Simulation summary

Crystal & Theory & Remark & ΔG_ads (harmonic approximation, 200 °C, 10 Pa) [eV] & ΔG_ads (harmonic approximation, 300 °C, 10 Pa) [eV] & ΔG_ads (harmonic approximation, 400 °C, 10 Pa) [eV] \\
\hline
AlBrI2 adsorbed on Al-terminated D023-ZrAl3(110) & RPBE//rev-vdW-DF2 & the same calculation in rev-vdW-DF2 missed its lab check on binding energies; some starts fell apart, so it may be short-lived & -0.19 & 0.08 & 0.35 \\